Task: estimate the DFT-r2SCAN result for SrHg₃Ti₄O₁₂ (P6₃/mcm).
Answer: net spin moment 0.0 μB/atom

Q: What does DFT-r2SCAN give for Hg₂Cd (101) (Pnnm)?
A: The specific surface energy is 0.3 J m⁻².